r2SCAN molecular dynamics predicts that the recoil ejection of Cu from the surface of Cu(100), with half a layer of Cl in fourfold hollows (c(2×2)) (kick along the outward normal to the Cu atom, which has 8 Cu-Cu and 2 Cu-Cl bonds to the surface and lies 1.66 Å below the highest atom, 1.01 nm² cell at 0 K, one trajectory after a recoil of 6.634 eV, the departing fragment being the kicked atoms with any ligands that hung on them, less any that have broken away) has a rise of the departing fragment (at 102.3 fs) of 3.53 Å, a rise of the departing fragment (at 126.29 fs) of 4.03 Å, a rise of the departing fragment (at 155.21 fs) of 4.51 Å and a rise of the departing fragment (at 181.21 fs) of 5.04 Å.
LAK on r2SCAN geometries predicts that an O atom (bonded to 3 In and 1 Ga; 3.55 Å from the defect) at interstitial H (charge +1; as a hydroxyl; nearest metals In at 2.5 Å, Zn at 2.6 Å, In at 2.6 Å, Zn at 2.7 Å and Zn at 2.8 Å) in non-crystalline In–Ga–Zn oxide with [In]:[Ga]:[Zn] = 2:1:3 (remark: such values missed their lab check; a learned potential made the glass) has a quadrupole coupling C_Q of ¹⁷O of 2.57 MHz.
r2SCAN meta-GGA gives B on Si's site next to B on Si's site in 3C-SiC [F-43m] (3C polytype, charge 0, Cs symmetry, local vibrational mode: the 4th highest of 4, mostly of atoms other than the defect's B and B, in a phonon gap) (remark: its lab check passed, but had no case like this) a harmonic wavenumber of 685 cm-1 and a harmonic wavenumber (¹⁰B in place of ¹¹B at both of the defect's B) of 688 cm-1.
DFT (PBEsol) gives the band of the rock of SiH2 bonded to Cl and O (mixed with the antisymmetric Al-O stretch of O bonded to two Al and Si; one mode per cell) at the reacting site after the step O-H* + SiH2Cl2 → O-SiH2Cl* + HCl on (0001)-oriented α-Al$_{2}$O$_{3}$ with a hydroxylated surface (15.3 bridging OH sites/nm²) (supercell cross-section 1.4 nm²) (remark: not checked against measurements; the product may have lower forms) an infrared intensity (per cell, field normal to the surface) of 3.6 km/mol.
PBEsol + non-self-consistent spin-orbit coupling on rescaled r2SCAN geometries gives an unsupported 2.97-nm-thick nanosheet with (110) faces, made of OsAl [Pm$\bar{3}$m] (14-atomic-layer film with current flowing along [1$\bar{1}$0] at 300 K) (remark: not checked against measurements) a ballistic conductance per width (Fermi level shifted by -0.2 eV) of 34.2 G₀/nm, a ballistic conductance per width (Fermi level shifted by -0.1 eV) of 33.1 G₀/nm, a ballistic conductance per width (Fermi level shifted by +0.1 eV) of 31.3 G₀/nm and a ballistic conductance per width (Fermi level shifted by +0.2 eV) of 29.9 G₀/nm.
r2SCAN+rVV10 predicts that the band of the La-O stretch of OH bonded to La (one mode per cell) at the reacting site before the step La-O-H* + HfCl4 → La-O-HfCl3* + HCl (earlier: LaCp3 binds at O-H and loses Cp as CpH, then H2O replaces the grafted group's Cp with OH, releasing CpH (twice)) on alpha-cristobalite SiO$_{2}$ (101) surface carrying 4.9 × 10¹⁴ single silanols/cm² (supercell cross-section 1.6 nm²) (remark: other bonds also changed, which the equation doesn't show) has a mean length of the stretching bonds of 2.141 Å and a Cartesian force constant between the bond's two atoms (along the bond) of 14.2 eV/Å².
r2SCAN meta-GGA predicts that a Ga atom (bonded to 5 O at 1.86 to 2.08 Å) (the higher in coupling of 2 such) in indium gallium oxide (amorphous, 2 In per 1 Ga) (non-defective cell, melt-quench realization 4) (remark: such values missed their lab check; a learned potential made the glass) has a quadrupole coupling C_Q of ⁷¹Ga of -23.9 MHz and a field-gradient asymmetry η of 0.52.
DD-PBE0 on HSE06 geometries predicts that the (Al$_{Hf}$–Ta$_{Hf}$) defect complex in HfZrO$_{4}$ [Pc] (polar orthorhombic phase, Hf and Zr in alternate (001) planes, charge -1, spin 1/2, about C1 symmetry, nucleus: Zr with 7 O at 2.02 to 2.31 Å, 3.43 Å from the atom with the most spin) (remark: hardly checked against measurements for such a metal; the isotropic part lacks core polarization) has an axial ⁹¹Zr hyperfine coupling b (A∥ = a + 2b) of -0.52 MHz.
LAK on r2SCAN geometries predicts that an In atom (bonded to 5 O; to 6 O without the defect; 2.56 Å from the defect) at an O vacancy (charge 0; the missing O was bonded to 2 In and 2 Zn; nearest metals Zn at 1.5 Å, Zn at 1.6 Å, In at 2.3 Å, In at 2.6 Å and Zn at 2.9 Å) in indium zinc oxide (amorphous, 1 In per 2 Zn) (remark: such values missed their lab check, which had only other elements; a learned potential made the glass; the sign means little, as η is near 1) has a quadrupole coupling C_Q of ¹¹⁵In of 158 MHz.
r2SCAN + harmonic transition-state theory gives an O vacancy near the interface of HfO2 on GaN(0001) (0.8 Å into the amorphous HfO2 from interface 1, the Ga face, (0001), of GaN against HfO2, total charge +2, reaction: H in the O vacancy + H on a nearby anion → the vacancy + H2) (remark: one path at one site in one model; may include a change elsewhere in the stack; the reactants have a lower arrangement; only H's modes are counted; no tunnelling; not checked against measurements) a kinetic isotope effect on the forward rate, hydrogen over deuterium (at 125 °C) of 3.3 and a kinetic isotope effect on the forward rate, hydrogen over deuterium (at 400 °C) of 2.2.
r2SCAN meta-GGA predicts that beryllium interstitial at the 90° Shockley partial in Si [Fd$\bar{3}$m] (Burgers vector 1/6⟨112⟩, line along ⟨110⟩, glide plane (111), core structure: glide set, with the single-period reconstruction, one defect per 15.4 Å of line) (remark: this method missed its lab check; the clean core has a lower form, which was corrected for) has a binding energy to the dislocation (positive if they attract, Fermi level 0.08 eV above the valence band) of 0.67 eV and a binding energy to the dislocation (positive if they attract, Fermi level 0.59 eV above the valence band) of 1.18 eV.
PBE0-D3(BJ)/SMD//B3LYP-D4 predicts that the aqueous cleavage of the Si-O bond of Si(OH)2-O in the ring Si(OH)2O(SiH2O)3 (a cluster model of SiO2) by HO2⁻ (keeping its O-O bond) (3 extra explicit H2O, [etchant] = 1 M, associative pathway) (remark: this method missed its lab check) has a Gibbs energy barrier at 25 °C (largest rise from the reactants or any minimum reached first) of 62.5 kJ/mol and a log10 of the Eyring rate per bond in s⁻¹ (25 °C, 1 mol/L of etchant) of 1.8.
DFT (PBEsol) predicts that Ag diffusion in bulk hcp Ru (remark: the same calculation in r2SCAN missed its lab check) has an energy of the substitutional Ag above the most stable state of Ag there of 0.00 eV and an energy of the pair of substitutional Ag and a vacancy on Ru sites above the most stable state of Ag there of 2.66 eV.
RPBE gives a single Y adatom on Ni(100) (remark: the same calculation in r2SCAN+rVV10 missed its lab check on metal adatoms) an adsorption energy from the free atom (negative if bound) of -5.118 eV.
PBEsol on r2SCAN geometries gives Li diffusing by the vacancy mechanism in RhSi [Pnma] (at a Si lattice site with a paired Si vacancy, cell axes ordered b < a < c) (remark: the same calculation in r2SCAN missed its lab check) an activation energy of diffusion at a fixed vacancy concentration of 0.58 eV.
PBEsol on r2SCAN+rVV10 geometries predicts that a polar orthorhombic Hf$_{0.5}$Zr$_{0.5}$O$_{2}$(111) thin film (space group Pca2_1) with rhodium (111) top and bottom electrodes shorted together (6 cation planes thick, ordered alloy, fcc Rh strained to fit the film, abrupt single-domain model, polarization counted from cubic fluorite, with 1 O added for each outermost cation at its top interface, polarized away from the top interface) (remark: not checked against measurements; includes any change in the interface's reconstruction) has an energy change from the stoichiometric interface (relative to O2 at 0 K, uncorrected) of -1.44 eV per O added.